Crystal	Symmetry	Method	Effective mass of electrons [mₑ]	experimental value
ordered Cs0.5K0.5Po	P-6m2	r2SCAN+rVV10	0.22	-
PdGeTeS2	C2/m	r2SCAN+rVV10	0.53	-
Na2(OH)F	P21/m	r2SCAN+rVV10	0.54	-
C6H4BO2Br	C2/c	r2SCAN+rVV10	1.80	-
MnVO4	Imma	r2SCAN+U	1.60	-
CsIrO4	I41/a	r2SCAN	21.00	-
C16H14Cl3N3O	P-1	r2SCAN+rVV10	5.60	-
LiFeW2O8	C2/c	r2SCAN+U	35.00	-
Na2NiH6	Fm-3m	r2SCAN	0.54	-
RbErP2Se7	C2	r2SCAN+rVV10	0.55	-
TiRu7O16	Immm	HSE06	0.66	-
Cs2SeOF4	Cmcm	r2SCAN	2.30	-
Na2HgZrSe4	P2/m	r2SCAN+rVV10	0.62	-
ordered RbI0.25Br0.75	Cmmm	r2SCAN+rVV10	0.38	-
Li3CeBi2Se6	C2/m	r2SCAN	1.80	-
Rb3RhF7	Cm	r2SCAN	45.00	-
RbK3(TeO3)2	P-3	r2SCAN	1.20	-
CsRbAs2S4	C2	r2SCAN+rVV10	0.83	-
NaAgMn2Br6	R3	r2SCAN+U+rVV10	0.30	-
KBiCdBr6	P-31c	r2SCAN+rVV10	1.20	-
SbH2Cl6	C2/c	r2SCAN+rVV10	22.00	-
CaTeF6	Fm-3m	r2SCAN	1.50	-
AcPO4	P21/c	r2SCAN	0.42	-
K2CaCdBi2	Ibam	r2SCAN+rVV10	0.14	-
SrSbAsO6	P312	r2SCAN	0.45	-
TlCdFe2Br8	P1	r2SCAN+U+rVV10	18.00	-
BaMg5Sb4	P-3m1	r2SCAN+rVV10	0.33	-
NbO2	P21/c	r2SCAN	0.63	NbO2 (I41/a): electron mass 13 m_e
Rb2PuBr6	Fm-3m	r2SCAN+rVV10	5.50	-
Rb2Tl2S3	C2/m	r2SCAN+rVV10	0.65	-
K2LaPuO6	Fm-3m	r2SCAN	17.00	-
Cd2UTcO8	Cmmm	r2SCAN	6.10	-